First-principles data

When the reaction O-SiMe3* + H2O → O-H* + SiMe3(OH) (inhibitor's displacement; following O-H* + SiMe3(NMe2) → O-SiMe3* + HNMe2; the grafted Si is bonded to one O of the surface) on hydroxyl-terminated α-Al2O3(0001), 15.3 bridging OH per nm² (1.37 nm² surface cell) is calculated with RPBE//r2SCAN+rVV10 (remark: not checked against measurements; other bonds change too), the reaction energy from separated reactants to separated products is -0.77 eV, the product-complex energy relative to the separated reactants (products adsorbed, not yet desorbed) is -0.88 eV and the E_des of the gaseous product is 0.11 eV.
When Al(CH3)2Cl* → Al(CH3)Cl* + CH3* on Al-terminated θ-CuAl2(001) is calculated with r2SCAN+rVV10//rev-vdW-DF2 (remark: this method puts whole depositions too far uphill), the ΔE of reaction with adsorbates at infinite separation is 0.03 eV.
When the reaction ZrBr3* → ZrBr2* + Br* on Si-terminated ZrSi2(021) (axes c < a < b) is calculated with r2SCAN+rVV10//rev-vdW-DF2 (remark: this method puts whole depositions too far uphill), the ΔE of reaction with adsorbates at infinite separation is -0.16 eV.
When the reaction Si-O + CH3OH → Si-OCH3 + H-O of one molecule with one Si-O bond in amorphous-phase SiO2 (one representative site, d(Si–O) = 1.61 Å, ∠Si–O–Si = 158°, attacked Si bound to 4 O, leaving O to 2 Si) is calculated with PBE0-D3(BJ) on r2SCAN+rVV10 geometries (remark: the same calculation in r2SCAN+rVV10 missed its lab check on reaction energies; a learned potential made the glass), the reaction energy ΔE referenced to the isolated molecule and the bare glass, negative if favorable is 0.54 eV.
We ran optB88-vdW//rev-vdW-DF2 on the surface reaction Ru(CH2CHCH2)2* + O* ⟶ Ru(CH2CHCH2)* + CH2CHCH2O* on the Ru(0001) slab (remark: this method puts whole depositions too far uphill) and found that its ΔE of reaction with adsorbates at infinite separation is 0.73 eV.
When the dissociation step *CHC(O)O → *CO2 + *CH on the (111) facet of Ir is calculated with r2SCAN+rVV10//rev-vdW-DF2 (remark: not checked against measurements), the ΔE of reaction with adsorbates at infinite separation is -0.68 eV.
We ran ωB97M-V//r2SCAN+rVV10 on the reaction Hf(NMe2)4 → HfC8H24N4(H2)* (in which the surface's O-H bond parts, with what it took from the surface in brackets; Hf(NMe2)4 = tetrakis(dimethylamido)hafnium) on amorphous Ta2O5 with 4.7 OH/nm² (1.27 nm² supercell) (remark: not checked against measurements; one patch of a glass that a learned potential made; the slab has a lower form) and found that its adsorbed-product state energy with respect to the isolated reactants is -3.23 eV.
We ran rev-vdW-DF2 on the reaction Al(EtCp)Cl* → AlCl* + (EtCp)* on Al/Ir-terminated IrAl(110) (remark: this method puts whole depositions too far uphill) and found that its ΔE of reaction with adsorbates at infinite separation is 0.10 eV.
When the reaction Cl* + SiH3Me → H* + SiH2MeCl (SiH3Me = methylsilane) on Si0.5Ge0.5(100)-(2×1), with one Cl on each dimer atom (1.22 nm² cell) is calculated with HSE06-D3(BJ)//r2SCAN+rVV10 (remark: not checked against measurements; one random arrangement of the alloy), the adsorbed-product state energy with respect to the isolated reactants is -0.44 eV, the reaction energy from the separated reactants to the separated products is -0.30 eV and the product desorption energy is 0.14 eV.
We ran rev-vdW-DF2 on the reaction Rh(CH3C(O)CHC(CH2)O)(acac)* → Rh(acac)* + CH3C(O)CHC(CH2)O* on Rh(111) precovered with 2.5 I per nm² (1.57 nm² cell, acac: acetylacetonate) (remark: this method puts whole depositions too far uphill) and found that its ΔE of reaction with adsorbates at infinite separation is 0.49 eV.
When the reaction Mo(CO)6 → Mo(CO)5* + CO* at a full inhibitor layer of hexafluoroacetylacetone (enol) (bound by Hhfac → C5HO2F6* + ½ H2; 2.6 per nm²), less one molecule per cell, on clean (110) facet of Mo (1.54 nm² supercell) is calculated with rev-vdW-DF2//r2SCAN+rVV10 (remark: not checked against measurements), the adsorbed-product state energy with respect to the isolated reactants is -2.97 eV.
We ran rev-vdW-DF2 on the reaction Ir(EtCp)(cod)* → Ir(cyclo[CCH2CH2CHCHCH2CH2CH])(EtCp)* + H* on Si-terminated IrSi(011) (axes b < a < c) (cod: 1,5-cyclooctadiene) (remark: this method puts whole depositions too far uphill) and found that its ΔE of reaction with adsorbates at infinite separation is -0.75 eV.
When the reaction SiCl2(g) → SiCl2* (addition to dangling bonds; the Si atom bridges the two sites) at the two atoms of the upper terrace's last dimer (bare Si and bare Si) on clean Si(001)-2×1 with rebonded SB steps (4.73 nm² cell) is calculated with HSE06-D3(BJ)//r2SCAN+rVV10 (remark: not checked against measurements; the steps were kept buckled, though a level form with spins is lower in some methods), the reaction energy relative to the separated reactants is -2.73 eV.
We ran rev-vdW-DF2//r2SCAN+rVV10 on the reaction SiH3* → SiH2* + H* (decomposition of an adsorbed fragment; the group's H moves to a surface Si atom that is two bonds from its site) at two neighbouring atoms of a step's edge (Si-SiH3 and bare Si) on bilayer-stepped 4H-SiC(000-1), otherwise H-saturated (2.62 nm² surface cell) (remark: not checked against measurements) and found that its reaction energy (negative = exothermic) is -0.06 eV.
We ran r2SCAN+rVV10//rev-vdW-DF2 on the bond-breaking step that turns adsorbed AlHCl2 into adsorbed AlHCl plus chlorine adatom on Al/Co-terminated CoAl(110) (remark: this method puts whole depositions too far uphill; the slab's lower magnetic state isn't used) and found that its ΔE of reaction with adsorbates at infinite separation is -0.49 eV.
When the reaction RuCpEt(CO)2 → Ru(C5H5)Et(CO)* + CO (RuCpEt(CO)2 = dicarbonyl(cyclopentadienyl)(ethyl)ruthenium) on β-Si3N4(0001) surface with OH and NH densities of 6.0 and 6.0 nm⁻², respectively (1.50 nm² supercell) is calculated with optB88-vdW//r2SCAN+rVV10 (remark: not checked against measurements; the slab has a lower form), the adsorbed-product state energy with respect to the isolated reactants is 0.89 eV, the reaction energy from the separated reactants to the separated products is 1.00 eV and the product desorption energy is 0.11 eV.